Computed values

PBE+D3(BJ) run on ordered ZrSe₀.₅Te₁.₅ (No. 156), neutral Se self-interstitial (Seᵢ), calculated in a cell of 24 atoms finished: largest displacement magnitude among host-lattice atoms = 1.229 Å
r²SCAN run on smithsonite (ZnCO₃) (No. 167), neutral O self-interstitial (Oᵢ), calculated in a cell of 40 atoms finished: largest displacement magnitude among host-lattice atoms = 0.732 Å
PBE run on cubic SnBaO₃, neutral O self-interstitial (Oᵢ), calculated in a cell of 40 atoms finished: largest displacement magnitude among host-lattice atoms = 0.593 Å
LDA run on GaBAsSb (No. 160), neutral Ga self-interstitial (Gaᵢ), calculated in a cell of 28 atoms finished: largest displacement magnitude among host-lattice atoms = 2.350 Å